DFT results

amorphous InGaZnO4, Zn atom (neighbours O at 1.94, 1.99 and 2.12 Å; H at 1.54 Å; nearest metal Zn at 3.05 Å; 1.54 Å from the defect) at an O vacancy holding one H (charge -1; as H on metal; the missing O was bonded to 2 Ga and 2 Zn; nearest metals Zn at 2.0 Å, Ga at 2.0 Å, Zn at 2.0 Å, Ga at 2.4 Å and Zn at 3.3 Å) | r²SCAN (remark: such values missed their lab check; a learned potential made the glass; metals trap two of the electrons, and in HSE06 such forms are almost never as stable as charge +1) | ⁶⁷Zn NQCC (C_Q): -30.6 MHz | quadrupole asymmetry parameter η: 0.71